r2SCAN meta-GGA gives Ti$_3$B$_4$O$_6$N$_4$ (space group P312, #149) a formation energy of -2.31 eV/atom.

r2SCAN meta-GGA gives MnBe$_2$P$_2$ (space group P$\bar{4}$m2, #115) a shear modulus of 43 GPa and a Young's modulus of 108 GPa.

r2SCAN meta-GGA predicts that Li$_6$Zn$_3$N$_4$ (space group P$\bar{3}$m1, #164) has a shear modulus of 64 GPa and a Young's modulus of 158 GPa.

r2SCAN meta-GGA predicts that schafarzikite-type ZnSb$_2$O$_4$ has a net magnetic moment of 0.00 μB/atom.

r2SCAN meta-GGA predicts that Mo$_{36}$N$_{19}$ (space group Cm, #8) has a shear modulus of 150 GPa and a Young's modulus of 390 GPa.

r2SCAN+U predicts that K$_2$Li$_3$MnO$_4$ (space group P4$_2$/nnm, #134) has a density of 2.78 g/cm³ and an energy above competing phases of 28 meV/atom.

r2SCAN+rVV10 predicts that CsZr$_2$(AsO$_4$)$_3$ (space group R$\bar{3}$c, #167) has an electrons' distance to the next band at their edge of 0.18 eV, a holes' least distance to the next band, among the states near their edge of 0.00 eV, a hole mass in the lightest direction of 10.63 mₑ, a hole mass in the heaviest direction of 18.14 mₑ, a distance from the holes' edge to the other spin's of 0.00 eV and a holes' distance to the next band at their edge of 0.05 eV.

r2SCAN meta-GGA gives the (01-12) surface of LaPaO4 (space group R-3m) a surface energy of 0.84 J/m2.

r2SCAN meta-GGA gives Pd$_3$S (space group Cmcm, #63) a bulk modulus of 126 GPa.

r2SCAN meta-GGA gives CrFePt₂ (space group I4/mmm) a volume of 14.2 Å³/atom.

r2SCAN meta-GGA predicts that Cs$_2$MgSi$_4$Te$_8$ (space group I$\bar{4}$2m, #121) has a formation energy of -0.49 eV/atom.

r2SCAN+rVV10 gives the (001) surface of BaSb2Te4 (space group Pnma) a surface energy of 0.37 J/m2.

DFT (PBEsol) gives R8 Sn (space group R$\bar{3}$, #148) a density of 6.53 g/cm³, an energy above competing phases of 70 meV/atom and a states at Fermi level of 0.21 per eV per atom. Experiment gives Sn (β (white), I41/amd) a density of 7.31 g/cm³ (293 K).

HSE06 hybrid DFT gives Cd3BeO4 (space group Pmn21) a theoretical least direct gap of 1.84 eV and a theoretical band gap with spin-orbit coupling of 1.83 eV.

HSE06 hybrid DFT gives NpB$_6$O$_{12}$ (space group P1, #1) a theoretical least direct gap of 3.70 eV and a theoretical band gap with spin-orbit coupling of 3.39 eV.

r2SCAN meta-GGA predicts that the (111) face of PtCu$_2$Au$_5$ (space group P4/mmm, #123) has a work function of 5.05 eV.

r2SCAN meta-GGA predicts that the (10$\bar{1}$2) face of Al$_2$Cr$_3$N$_6$ (space group P6$_3$22, #182) (remark: may be polar) has a surface energy of 2.39 J/m2.

DFT (PBEsol) predicts that Zr$_6$GeBiN$_2$ (space group Pmmn, #59) has a density of 8.14 g/cm³, an energy above competing phases of 1 meV/atom and a states at Fermi level of 0.41 per eV per atom.

r2SCAN+rVV10 predicts that the (001) face of HfBi$_2$ (space group I4/mmm, #139) has a work function of 4.21 eV.

r2SCAN meta-GGA gives the (001) surface of Ta5Ge3 (space group I4/mcm) a surface energy of 2.04 J/m2.

r2SCAN meta-GGA predicts that FeCo$_5$Ge$_3$ (space group P6$_3$/mcm, #193) has a volume of 11.6 Å³/atom.

r2SCAN meta-GGA gives BeGeAs$_2$ (space group Pca2$_1$, #29) a net magnetic moment of 0.00 μB/atom.

HSE06 hybrid DFT gives Na3LiMo6Se8 (space group P1) a theoretical band gap of 1.91 eV.

HSE06 hybrid DFT gives La$_{12}$W$_4$O$_{25}$Cl$_{10}$ (space group P1, #1) a theoretical band gap of 3.80 eV.

r2SCAN meta-GGA gives ZnTh$_2$N$_2$ (space group I4/mmm, #139) a net magnetic moment of 0.00 μB/atom.

r2SCAN meta-GGA predicts that the (20$\bar{1}$) face of TaGaAs (space group C2/m, #12) has a work function of 4.18 eV.

r2SCAN+rVV10 gives TlGaO2(OH)2 (space group Cm) a density of 6.79 g/cm³, an energy above competing phases of 83 meV/atom and a cohesive energy of 3.96 eV/atom.

DFT (PBEsol) predicts that Ti$_{13}$Si$_3$B$_{20}$ (space group P$\bar{6}$m2, #187) has a volume of 9.5 Å³/atom.

r2SCAN meta-GGA gives ZnGeN$_2$ (space group P$\bar{4}$m2, #115) a bulk modulus of 191 GPa.

the study of a defect (r2SCAN+rVV10, against HSE06's band edges, with one trapped carrier's self-interaction removed) gives indium at the tin position in MgSn$_2$WO$_6$ (space group R3, #146) a dopant's formation energy in mid-gap of 0.55 eV.

r2SCAN meta-GGA gives CaYSc$_2$Si$_2$S$_2$ (space group Pmmn, #59) a density of 3.53 g/cm³, an energy above competing phases of 9 meV/atom, a cohesive energy of 5.31 eV/atom and a states at Fermi level of 0.35 per eV per atom.

r2SCAN meta-GGA gives the (001) face of Ga$_{19}$Sn$_5$IrO$_{40}$ (space group Cm, #8) a surface energy of 1.34 J/m2.